First-principles data

r2SCAN with spin–orbit coupling predicts that hole transport in barium silicide (BaSi) (space group Cmcm) (remark: The undoped crystal's own electrons and holes change the coefficient by 10 μV/K or more up to 10²⁰ per cm³ at 300 K, up to 10²⁰ at 600 K and up to 10²¹ at 900 K, and the second set's often at heavier doping and lower temperature too. Those values, of which some even have their sign reversed, hang on the overlap, and on giving electrons and holes the same relaxation time. r2SCAN can close a real gap. HSE06 gives these bands no gap) has an absolute Seebeck coefficient S(T = 600 K) at doping level N = 1e+18 cm⁻³ of -3 μV/K, an absolute Seebeck coefficient S(T = 600 K) at doping level N = 1e+19 cm⁻³ of -3 μV/K, an absolute Seebeck coefficient S(T = 600 K) at doping level N = 1e+20 cm⁻³ of 0 μV/K and an absolute Seebeck coefficient S(T = 600 K) at doping level N = 1e+21 cm⁻³ of 20 μV/K.
r2SCAN with spin–orbit coupling predicts that electron transport in NaSCN (space group Pnma) has an absolute Seebeck coefficient S(T = 600 K) at doping level N = 1e+18 cm⁻³ of -749 μV/K, an absolute Seebeck coefficient S(T = 600 K) at doping level N = 1e+19 cm⁻³ of -551 μV/K, an absolute Seebeck coefficient S(T = 600 K) at doping level N = 1e+20 cm⁻³ of -354 μV/K and an absolute Seebeck coefficient S(T = 600 K) at doping level N = 1e+21 cm⁻³ of -169 μV/K.
HSE06 with spin–orbit coupling predicts that electrons in Lu(SeO3)F (space group P21/m) has an absolute Seebeck coefficient S(T = 600 K) at doping level N = 1e+18 cm⁻³ of -657 μV/K, an absolute Seebeck coefficient S(T = 600 K) at doping level N = 1e+19 cm⁻³ of -459 μV/K, an absolute Seebeck coefficient S(T = 600 K) at doping level N = 1e+20 cm⁻³ of -265 μV/K and an absolute Seebeck coefficient S(T = 600 K) at doping level N = 1e+21 cm⁻³ of -101 μV/K.
r2SCAN with spin–orbit coupling gives electron transport in manganese aluminum silicide (MnAlSi) (space group I4mm) (remark: The undoped crystal's own electrons and holes change the coefficient by 10 μV/K or more up to 10¹⁸ per cm³ at 600 K and up to 10¹⁹ at 900 K, and the second set's often at heavier doping and lower temperature too. Those values hang on the gap, and on giving electrons and holes the same relaxation time. HSE06 gives these bands a gap of 2.00 eV) an absolute Seebeck coefficient S(T = 600 K) at doping level N = 1e+18 cm⁻³ of -757 μV/K, an absolute Seebeck coefficient S(T = 600 K) at doping level N = 1e+19 cm⁻³ of -590 μV/K, an absolute Seebeck coefficient S(T = 600 K) at doping level N = 1e+20 cm⁻³ of -392 μV/K and an absolute Seebeck coefficient S(T = 600 K) at doping level N = 1e+21 cm⁻³ of -201 μV/K.
r2SCAN with spin–orbit coupling predicts that electron transport in BeSnAsP (space group I212121) (remark: The undoped crystal's own electrons and holes change the coefficient by 10 μV/K or more up to 10¹⁸ per cm³ at 900 K, and the second set's often at heavier doping and lower temperature too. Those values hang on the gap, and on giving electrons and holes the same relaxation time. r2SCAN usually makes a gap too narrow. HSE06 gives these bands a gap of 1.33 eV) has an absolute Seebeck coefficient S(T = 600 K) at doping level N = 1e+18 cm⁻³ of -550 μV/K, an absolute Seebeck coefficient S(T = 600 K) at doping level N = 1e+19 cm⁻³ of -354 μV/K, an absolute Seebeck coefficient S(T = 600 K) at doping level N = 1e+20 cm⁻³ of -177 μV/K and an absolute Seebeck coefficient S(T = 600 K) at doping level N = 1e+21 cm⁻³ of -87 μV/K.
HSE06 with spin–orbit coupling gives electrons in KSrNb2O6F (space group Immm) an absolute Seebeck coefficient S(T = 600 K) at doping level N = 1e+18 cm⁻³ of -595 μV/K, an absolute Seebeck coefficient S(T = 600 K) at doping level N = 1e+19 cm⁻³ of -397 μV/K, an absolute Seebeck coefficient S(T = 600 K) at doping level N = 1e+20 cm⁻³ of -201 μV/K and an absolute Seebeck coefficient S(T = 600 K) at doping level N = 1e+21 cm⁻³ of -41 μV/K.
HSE06 with spin–orbit coupling gives hole transport in yttrium indium sulfide (YInS2) (space group R3m) an absolute Seebeck coefficient S(T = 600 K) at doping level N = 1e+18 cm⁻³ of 457 μV/K, an absolute Seebeck coefficient S(T = 600 K) at doping level N = 1e+19 cm⁻³ of 263 μV/K and an absolute Seebeck coefficient S(T = 600 K) at doping level N = 1e+20 cm⁻³ of 101 μV/K.
HSE06 with spin–orbit coupling gives hole transport in MgSiAsP (space group Cc) an absolute Seebeck coefficient S(T = 600 K) at doping level N = 1e+18 cm⁻³ of 600 μV/K, an absolute Seebeck coefficient S(T = 600 K) at doping level N = 1e+19 cm⁻³ of 408 μV/K, an absolute Seebeck coefficient S(T = 600 K) at doping level N = 1e+20 cm⁻³ of 251 μV/K and an absolute Seebeck coefficient S(T = 600 K) at doping level N = 1e+21 cm⁻³ of 132 μV/K.
HSE06 with spin–orbit coupling predicts that electron transport in strontium tantalum oxide (Sr4Ta2O9) (space group P63/m) has an absolute Seebeck coefficient S(T = 600 K) at doping level N = 1e+18 cm⁻³ of -569 μV/K, an absolute Seebeck coefficient S(T = 600 K) at doping level N = 1e+19 cm⁻³ of -372 μV/K, an absolute Seebeck coefficient S(T = 600 K) at doping level N = 1e+20 cm⁻³ of -189 μV/K and an absolute Seebeck coefficient S(T = 600 K) at doping level N = 1e+21 cm⁻³ of -66 μV/K.
HSE06 with spin–orbit coupling gives electron transport in Nb3Sb2Te5 (space group I-43m) an absolute Seebeck coefficient S(T = 600 K) at doping level N = 1e+18 cm⁻³ of -638 μV/K, an absolute Seebeck coefficient S(T = 600 K) at doping level N = 1e+19 cm⁻³ of -441 μV/K, an absolute Seebeck coefficient S(T = 600 K) at doping level N = 1e+20 cm⁻³ of -256 μV/K and an absolute Seebeck coefficient S(T = 600 K) at doping level N = 1e+21 cm⁻³ of -92 μV/K.
HSE06 with spin–orbit coupling gives electron transport in bismuth rhodium sulfide (BiRhS) (space group P213) an absolute Seebeck coefficient S(T = 600 K) at doping level N = 1e+18 cm⁻³ of -621 μV/K, an absolute Seebeck coefficient S(T = 600 K) at doping level N = 1e+19 cm⁻³ of -538 μV/K, an absolute Seebeck coefficient S(T = 600 K) at doping level N = 1e+20 cm⁻³ of -342 μV/K and an absolute Seebeck coefficient S(T = 600 K) at doping level N = 1e+21 cm⁻³ of -154 μV/K.
r2SCAN with spin–orbit coupling predicts that electrons in Pd2As (space group Cmc21) (remark: The undoped crystal's own electrons and holes change the coefficient by 10 μV/K or more up to 10²¹ per cm³ at 300 K, up to 10²¹ at 600 K and up to 10²¹ at 900 K, and the second set's often at heavier doping and lower temperature too. Those values hang on the overlap, and on giving electrons and holes the same relaxation time. r2SCAN can close a real gap. HSE06 gives these bands no gap) has an absolute Seebeck coefficient S(T = 600 K) at doping level N = 1e+18 cm⁻³ of -4 μV/K, an absolute Seebeck coefficient S(T = 600 K) at doping level N = 1e+19 cm⁻³ of -4 μV/K, an absolute Seebeck coefficient S(T = 600 K) at doping level N = 1e+20 cm⁻³ of -4 μV/K and an absolute Seebeck coefficient S(T = 600 K) at doping level N = 1e+21 cm⁻³ of -6 μV/K.
HSE06 with spin–orbit coupling predicts that electrons in SrSn2F6 (space group C2/c) has an absolute Seebeck coefficient S(T = 600 K) at doping level N = 1e+18 cm⁻³ of -696 μV/K, an absolute Seebeck coefficient S(T = 600 K) at doping level N = 1e+19 cm⁻³ of -498 μV/K, an absolute Seebeck coefficient S(T = 600 K) at doping level N = 1e+20 cm⁻³ of -302 μV/K and an absolute Seebeck coefficient S(T = 600 K) at doping level N = 1e+21 cm⁻³ of -118 μV/K.
HSE06 with spin–orbit coupling gives electron transport in barium gallium telluride (BaGa2Te4) (space group Cccm) an absolute Seebeck coefficient S(T = 600 K) at doping level N = 1e+18 cm⁻³ of -406 μV/K, an absolute Seebeck coefficient S(T = 600 K) at doping level N = 1e+19 cm⁻³ of -215 μV/K and an absolute Seebeck coefficient S(T = 600 K) at doping level N = 1e+20 cm⁻³ of -74 μV/K.
HSE06 with spin–orbit coupling gives hole transport in silver tin telluride (Ag2SnTe3) (space group Cmc21) an absolute Seebeck coefficient S(T = 600 K) at doping level N = 1e+18 cm⁻³ of 333 μV/K, an absolute Seebeck coefficient S(T = 600 K) at doping level N = 1e+19 cm⁻³ of 332 μV/K, an absolute Seebeck coefficient S(T = 600 K) at doping level N = 1e+20 cm⁻³ of 168 μV/K and an absolute Seebeck coefficient S(T = 600 K) at doping level N = 1e+21 cm⁻³ of 57 μV/K.
r2SCAN with spin–orbit coupling predicts that electron transport in LiGe2N3 (space group Cmc21) has an absolute Seebeck coefficient S(T = 600 K) at doping level N = 1e+18 cm⁻³ of -436 μV/K, an absolute Seebeck coefficient S(T = 600 K) at doping level N = 1e+19 cm⁻³ of -243 μV/K and an absolute Seebeck coefficient S(T = 600 K) at doping level N = 1e+20 cm⁻³ of -88 μV/K.
HSE06 with spin–orbit coupling gives hole transport in calcium arsenide (Ca5As4) (space group Cmce) an absolute Seebeck coefficient S(T = 600 K) at doping level N = 1e+18 cm⁻³ of 534 μV/K, an absolute Seebeck coefficient S(T = 600 K) at doping level N = 1e+19 cm⁻³ of 346 μV/K, an absolute Seebeck coefficient S(T = 600 K) at doping level N = 1e+20 cm⁻³ of 163 μV/K and an absolute Seebeck coefficient S(T = 600 K) at doping level N = 1e+21 cm⁻³ of 56 μV/K.
r2SCAN+U with spin–orbit coupling predicts that electron transport in barium nickel oxide (BaNiO2) (space group Cmcm) has an absolute Seebeck coefficient S(T = 600 K) at doping level N = 1e+18 cm⁻³ of -778 μV/K, an absolute Seebeck coefficient S(T = 600 K) at doping level N = 1e+19 cm⁻³ of -580 μV/K, an absolute Seebeck coefficient S(T = 600 K) at doping level N = 1e+20 cm⁻³ of -385 μV/K and an absolute Seebeck coefficient S(T = 600 K) at doping level N = 1e+21 cm⁻³ of -204 μV/K.
HSE06 with spin–orbit coupling predicts that electrons in Mg2ZnMoO6 (space group R3) has an absolute Seebeck coefficient S(T = 600 K) at doping level N = 1e+18 cm⁻³ of -815 μV/K, an absolute Seebeck coefficient S(T = 600 K) at doping level N = 1e+19 cm⁻³ of -616 μV/K, an absolute Seebeck coefficient S(T = 600 K) at doping level N = 1e+20 cm⁻³ of -418 μV/K and an absolute Seebeck coefficient S(T = 600 K) at doping level N = 1e+21 cm⁻³ of -220 μV/K.
HSE06 with spin–orbit coupling predicts that electron transport in barium bismuth oxide (Ba7Bi4O) (space group C2/m) has an absolute Seebeck coefficient S(T = 600 K) at doping level N = 1e+18 cm⁻³ of -615 μV/K, an absolute Seebeck coefficient S(T = 600 K) at doping level N = 1e+19 cm⁻³ of -419 μV/K, an absolute Seebeck coefficient S(T = 600 K) at doping level N = 1e+20 cm⁻³ of -239 μV/K and an absolute Seebeck coefficient S(T = 600 K) at doping level N = 1e+21 cm⁻³ of -77 μV/K.
r2SCAN with spin–orbit coupling gives hole transport in barium titanium oxide (BaTi2O5) (space group C2/m) an absolute Seebeck coefficient S(T = 600 K) at doping level N = 1e+18 cm⁻³ of 717 μV/K, an absolute Seebeck coefficient S(T = 600 K) at doping level N = 1e+19 cm⁻³ of 518 μV/K, an absolute Seebeck coefficient S(T = 600 K) at doping level N = 1e+20 cm⁻³ of 320 μV/K and an absolute Seebeck coefficient S(T = 600 K) at doping level N = 1e+21 cm⁻³ of 122 μV/K.
r2SCAN with spin–orbit coupling predicts that hole transport in calcium silver bismuth fluoride (CaAgBiF6) (space group P42nm) (remark: The holes are so heavy that they may hop rather than move in bands, which the calculation assumes) has an absolute Seebeck coefficient S(T = 600 K) at doping level N = 1e+18 cm⁻³ of 820 μV/K, an absolute Seebeck coefficient S(T = 600 K) at doping level N = 1e+19 cm⁻³ of 621 μV/K, an absolute Seebeck coefficient S(T = 600 K) at doping level N = 1e+20 cm⁻³ of 422 μV/K and an absolute Seebeck coefficient S(T = 600 K) at doping level N = 1e+21 cm⁻³ of 220 μV/K.
r2SCAN with spin–orbit coupling gives electron transport in HfNb(PO4)3 (space group R3c) an absolute Seebeck coefficient S(T = 600 K) at doping level N = 1e+18 cm⁻³ of -757 μV/K, an absolute Seebeck coefficient S(T = 600 K) at doping level N = 1e+19 cm⁻³ of -559 μV/K, an absolute Seebeck coefficient S(T = 600 K) at doping level N = 1e+20 cm⁻³ of -360 μV/K and an absolute Seebeck coefficient S(T = 600 K) at doping level N = 1e+21 cm⁻³ of -156 μV/K.
r2SCAN with spin–orbit coupling predicts that holes in Ba2Ca3Bi4 (space group P21/c) (remark: The undoped crystal's own electrons and holes change the coefficient by 10 μV/K or more up to 10¹⁸ per cm³ at 300 K, up to 10¹⁹ at 600 K and up to 10²⁰ at 900 K, and the second set's often at heavier doping and lower temperature too. Those values hang on the gap, and on giving electrons and holes the same relaxation time. r2SCAN usually makes a gap too narrow. HSE06 gives these bands a gap of 0.31 eV) has an absolute Seebeck coefficient S(T = 600 K) at doping level N = 1e+18 cm⁻³ of 162 μV/K, an absolute Seebeck coefficient S(T = 600 K) at doping level N = 1e+19 cm⁻³ of 202 μV/K, an absolute Seebeck coefficient S(T = 600 K) at doping level N = 1e+20 cm⁻³ of 171 μV/K and an absolute Seebeck coefficient S(T = 600 K) at doping level N = 1e+21 cm⁻³ of 28 μV/K.